compound & space group & theory & theoretical minimum vertical band gap [eV] & hole effective mass m$_{h}$* harmonically averaged over directions [m_0] \\
\hline
Pb$_{2}$Se$_{3}$TeZn$_{2}$ & Cm, no. 8 & HSEsol & 1.552 & 0.795 \\